Simulation summary

| crystal | symmetry | case | method | remark | result |
|---|---|---|---|---|---|
| anatase TiO₂ | - | substitutional Sc on the Ti site (ScTi), using elemental reference phases for the atomic chemical potentials | HSE06 | a hybrid suits this metal reservoir poorly; not checked against measurements | formation energy with Fermi level in mid gap 0.67 eV; most stable charge with Fermi level in mid gap -1 e; formation energy with Fermi level at valence band top (charge +3) -1.17 eV; formation energy with Fermi level at valence band top (charge +2) -0.28 eV; formation energy with Fermi level at valence band top (charge -1) 2.51 eV |
| gas-phase dissociative electron attachment e⁻ + SiCl3(OSiMe3) → SiCl2(OSiMe3)⁻ + Cl | - | - | PBE0-D3(BJ)//ωB97X-D3(BJ) | not checked against measurements | thermochemical threshold energy at 0 K 2.32 eV |
| gas-phase ion-pair dissociation e⁻ + Co(O)H₂ → Co(O)H⁺ (rearranged) + H⁻ + e⁻ | - | - | B2GP-PLYP-D3(BJ)//ωB97X-D3(BJ) | not checked against measurements; spin-contaminated; a species has a lower, rearranged form; the neutral has a lower form | thermochemical threshold energy at 0 K 6.50 eV |
| MgCl₂ surface with (101̄4) orientation | - | reaction Mg* + N2H4(g) → Mg(N2H4)* at a top Mg atom (originally bonded to 5 Cl), 1.56 nm² slab cell | RPBE//r2SCAN+rVV10 | not checked against measurements | reaction energy of the ligand's uptake -0.65 eV |
| oxidative attack by peroxyacetic acid on the Ge–H bond of Ge(OH)₃-H in aqueous medium | - | reactants plus 3 explicit H2O, etchant conc. 1 M, multistep oxidative route | ωB97M-V/SMD//B3LYP-D4 | this method missed its lab check; probably too high, as this functional overestimates saddles with a long O-O bond | electronic energy of the second transition state relative to the separated reactants (H-O forms, Ge-H breaks and O-O breaks) 75.5 kJ/mol |
| oxidation of the Si-H bond in the SiGe cluster model Si(GeH₃)₂(OH)-H by aqueous peracetic acid | - | reactants plus 3 explicit H2O, etchant conc. 1 M, multistep oxidative route | PBE0-D3(BJ)/SMD//B3LYP-D4 | this method missed its lab check | Gibbs energy of the reactant complex relative to the separated reactants (25 °C) 17.8 kJ/mol; Gibbs energy of the first transition state relative to the separated reactants (Si-O forms and 2 H transfers, 25 °C) 66.2 kJ/mol; Gibbs energy of the first intermediate relative to the separated reactants (adduct, 25 °C) 62.1 kJ/mol; Gibbs energy of the second transition state relative to the separated reactants (2 H transfers, 25 °C) 65.9 kJ/mol; Gibbs energy of the second intermediate relative to the separated reactants (adduct, 25 °C) 38.0 kJ/mol; Gibbs energy of the third transition state relative to the separated reactants (H-O forms, Si-H breaks, O-O breaks and 3 H transfers, 25 °C) 84.4 kJ/mol |
| reaction of H₃O⁺(aq) with the low-k SiOCH model cluster Si(OSiH₃)₂(OH)-CH₃ that hydrolyzes the Si–C bond | - | 3 additional explicit water molecules, 1 M etchant, dissociative pathway | r2SCAN-D4/SMD//B3LYP-D4 | this method missed its lab check; probably too high, as the hydronium must stay beside the bond | Gibbs energy barrier at 25 °C (largest rise from the reactants or any minimum reached first) 177.8 kJ/mol; log10 of the Eyring rate per bond in s⁻¹ (25 °C, 1 mol/L of etchant) -18.3 |
| TaN | P6̄m2 | vacancy-mediated Al diffusion, substitutional on the N site, paired with a N vacancy, chemical potentials limited by the elemental phases or spontaneous vacancy formation, competing compounds neglected | RPBE on r2SCAN geometries | the same calculation in r2SCAN missed its lab check; may not be converged with the cell's size; an upper bound; diffusion in real samples may be far faster | activation energy of diffusion with equilibrium vacancies (Ta-rich) 5.21 eV; activation energy of diffusion with equilibrium vacancies (N-rich) 7.10 eV |
| hydrogen interstitial defect in amorphous In-Ga-Zn oxide of metal composition In:Ga:Zn = 1:4:1 | - | mean over samples | HSE06 + transition-state theory with r2SCAN prefactors | a learned potential made the glass; the activation energy is too high, to judge by measurements | log10 of the defect's diffusivity in cm²/s (charge +1, at 100 °C) -20.1; log10 of the defect's diffusivity in cm²/s (charge +1, at 200 °C) -16.1; log10 of the defect's diffusivity in cm²/s (charge +1, at 300 °C) -13.6; log10 of the defect's diffusivity in cm²/s (charge +1, at 400 °C) -11.8 |
| tetragonal (P42/nmc) ZrO2 with N on 3.12% of the anion sites and F on 3.12% of the anion sites | - | stress-free, Zr32O60N2F2 cell | r2SCAN+rVV10 | - | effective coordination number of Zr 6.6; mean bond length of Zr 2.155 Å; effective coordination number of O 3.3; mean bond length of O 2.155 Å; effective coordination number of N 3.8; mean bond length of N 2.114 Å |
| reaction 3 MoH2Cp2(g) + SiH3N(CH3)2(g) → Mo3Si(s) + 6 CpH(g) + CH3NCH2(g) + 2 H2(g) | - | - | ωB97M-V with measured sublimation enthalpies and rev-vdW-DF2's formation energy of the solid | this method missed its lab check | reaction enthalpy at 298 K -1.13 eV |
| otherwise hydrogen-terminated Si(110) surface | - | band of the antisymmetric B-H stretch of BH2 bonded to Si (one mode per cell) at the reacting site after the step BH3(g) → BH2* + H* (at two bonded surface atoms (bare Si and bare Si)), 1.3 nm² per periodic cell | rev-vdW-DF2 | the product may have lower forms | mean length of the stretching bonds 1.199 Å |
| HF-induced Si–C bond scission in Si(CH₃)₂(OH)–CH₃ (low-k OSG cluster model) in water | - | 3 additional explicit water molecules, 1 M etchant, dissociative pathway | LC-ωPBE-D3(BJ)/SMD//B3LYP-D4 | this method missed its lab check | Gibbs energy barrier at 25 °C (largest rise from the reactants or any minimum reached first) 157.1 kJ/mol; log10 of the Eyring rate per bond in s⁻¹ (25 °C, 1 mol/L of etchant) -14.7 |
| Al in place of one Cu atom 4.1 Å below the Cu(111) surface | - | - | RPBE on rescaled rev-vdW-DF2 geometries | the same calculation in rev-vdW-DF2 missed its lab check on pure metals | substitution energy (Al taken from solid Al, Cu returned to solid Cu) -0.70 eV |
| monoclinic HfO₂ | - | C interstitial (Cᵢ), spin-polarized, total moment 0 μB at charge state +4 and 1 μB at charge state +3, not the lowest-energy structure but a metastable one at charge state +4 | HSE06 | one charge is never the lowest (negative U); the host also self-traps holes; such barriers missed their lab check, and real ones can be far lower | classical capture barrier from the configuration-coordinate curves (hole capture at charge +3) 0.01 eV; Marcus capture barrier (hole capture at charge +3) 0.02 eV |
| reaction of adsorbed SiF with adsorbed H to give adsorbed HF and adsorbed Si on the Si-terminated (101̄2) surface of TaSi₂ | - | - | r2SCAN+rVV10//rev-vdW-DF2 | not checked against measurements | reaction energy (each species adsorbed separately) 1.80 eV |
| gas-phase ion-pair formation e⁻ + TiCp(NH2)3 → TiCp(NH2)2⁺ + NH2⁻ + e⁻ | - | - | r2SCAN-D4//ωB97X-D3(BJ) | not checked against measurements | thermochemical threshold energy at 0 K 8.78 eV |
| an isolated pair of neutral Sc and Cs atoms | - | lowest electronic state found, spin-unrestricted | scalar-relativistic PBE0 | unlike r2SCAN's | net number of unpaired spins (0.35 Å apart) 4; net number of unpaired spins (1 Å apart) 2 |
| H-containing amorphous SiBCN (8 at.% H, simulated as Si₂₈B₂₄N₅₄C₈H₁₀) | - | reaction Si-N + NH3 → Si-NH2 + H-N of one molecule with one Si-N bond, one bond selected for low TS and product energies, r = 1.84 Å, CN(attacked Si) = 4 N, CN(leaving N) = 3 Si, angles to the bond at the leaving atom 108° and 129° | r2SCAN on r2SCAN+rVV10 geometries | not checked against measurements; the glass is a bond-switching model; this glass's gap and easiest reactions may be those of defects | energy of the molecule beside the bond before it reacts (relative to the free gas and the empty glass) -1.14 eV |
| amorphous multicomponent oxide with In, Ga and Zn cations in a mole ratio of 1:3:6 | - | O atom (bonded to 1 Ga and 2 Zn; 3.43 Å from the defect) at an O vacancy (charge +2; the missing O was bonded to 1 Ga and 3 Zn; nearest metals Zn at 2.1 Å, Zn at 2.4 Å, Ga at 2.5 Å, Ga at 2.9 Å and Zn at 3.2 Å) | LAK on r2SCAN geometries | such values missed their lab check; a learned potential made the glass; the structure isn't a minimum in HSE06; includes a lasting rearrangement of the glass | quadrupole coupling C_Q of ¹⁷O 3.48 MHz |
| wurtzite ZnO | P6₃mc | N–N defect pair (NO–NO), charge -1, spin 1/2, about Cs symmetry, nucleus: Zn with 1 N at 1.96 Å and 3 O at 1.98 to 2.00 Å, 1.96 Å from the atom with the most spin | HSE06 | the isotropic part lacks core polarization | isotropic ⁶⁷Zn hyperfine coupling a 17.8 MHz; axial ⁶⁷Zn hyperfine coupling b (A∥ = a + 2b) 4.75 MHz |
| HCOO(ads) → CO₂(ads) + H(ads) on the Mo(321) surface | - | - | rev-vdW-DF2 | not checked against measurements | reaction energy (each species adsorbed separately) -0.43 eV |
| amorphous multicomponent oxide with In, Ga and Zn cations in a mole ratio of 3:1:2 | - | O atom (neighbours Zn at 2.00 Å (which has 4 O), In at 2.15 Å (5 O), In at 2.19 Å (5 O), In at 2.20 Å (6 O)), undefected host, quenched structure no. 2, broadening width 1 eV, energies corrected to reproduce the experimental peak in ZnO | r2SCAN with half a core hole | not checked against measurements; a learned potential made the glass | peak cross-section of the O K-edge absorption (1st of 2 peaks) 1.37 Mb; peak cross-section of the O K-edge absorption (2nd of 2 peaks) 0.78 Mb |
| [Ag(NH₃)(OH)](aq) | - | geometry: linear, multiplicity: 1 | ωB97M-V/SMD//B3LYP-D4 with no outer waters | - | Wiberg bond order from Ag to ammonia 0.29; Wiberg bond order from Ag to hydroxide 0.32 |
| Al-site Si at the commensurate RuAl(110)/TiN(111) heterointerface, N-terminated on the TiN side | - | areal solute density 1/1.64 nm⁻², commensurate 13:21 surface cells, θ = 11.3°, ε(TiN) = 1.7%, -1.2% | PBEsol | not checked against measurements; an idealized interface, with no sites tried inside the TiN | segregation energy from a substitutional site in bulk RuAl (negative if bound) (most stable site) 0.03 eV |
| gas-phase reaction AlH2(NEt2) → AlH2 + NEt2 | - | - | PBE0-D3(BJ) | not checked against measurements | bond dissociation enthalpy at 298 K 371.0 kJ/mol; reaction entropy at 298 K and 1 bar 175 J/(mol K) |
| GaN with 8.33% cation-site La doping in the layered-hexagonal (h-BN-type) phase, layers held planar | - | epitaxial constraint: wurtzite-phase (0001), biaxial strain +1%, single quasirandom configuration, Ga₄₄La₄N₄₈ | PBEsol | not checked against measurements | lattice constant a 3.285 Å; lattice constant c 5.144 Å |
| clean Mo(110) vs. amorphous SiO₂ with 4.1 OH/nm² | - | initial uptake of MoCl5 after the inhibitor pinacolborane (100 Pa; a full layer wherever it stays), precursor pressure of 10 Pa | transition-state theory on rev-vdW-DF2//r2SCAN+rVV10 (no better than guessing on published processes) | this method missed its lab check on sticking probabilities; first steps on ideal surfaces, not a film's selectivity; one patch of a glass that a learned potential made; the slab has a lower form; this approach missed its lab check on selectivity; uptake on Mo(110) is rough; uptake on SiO2 is rough | log10 of the uptake rate on Mo(110) over that on SiO2 (400 °C) -3.4 |
| gaseous Ga(OH2) | - | name: aquagallium | PBE0-D3(BJ)//ωB97X-D3(BJ) | not checked against measurements | vertical ionization energy 5.26 eV; adiabatic ionization energy 5.17 eV; adiabatic electron affinity (the anion is in loosely held pieces) 0.53 eV; anion vertical detachment energy (the anion is in loosely held pieces) 0.70 eV |
| sapphire (Al₂O₃) | - | substitutional P on the Al site (PAl), total magnetic moment 1 μB for q = -3 and 0 μB for q = -4 | HSE06 | one charge is never the lowest (negative U); an unsure charge correction; such values missed their lab check | emission width at 0 K (hole capture at charge -4) 0.68 eV |
| an isolated pair of neutral Mg and Ni atoms | - | lowest electronic state found, relative to the separate atoms | scalar-relativistic Hartree-Fock | not checked against measurements | interaction energy (0.15 Å apart) 11286.0 eV; interaction energy (0.2 Å apart) 6449.4 eV; interaction energy (0.25 Å apart) 4113.0 eV; interaction energy (0.3 Å apart) 2709.4 eV; interaction energy (0.35 Å apart) 1820.1 eV; interaction energy (0.4 Å apart) 1264.1 eV |
| gaseous AlBr2I⁺ | - | doublet, cation of: dibromoiodoaluminium | ωB97X-D3(BJ) | - | Hirshfeld charge on the Al atom 0.55 e; least positive Hirshfeld charge on one Br atom 0.01 e; most positive Hirshfeld charge on one Br atom 0.07 e; Hirshfeld charge on the I atom 0.37 e; Hirshfeld spin population on the Al atom 0.01; lowest Hirshfeld spin population on one Br atom 0.00 |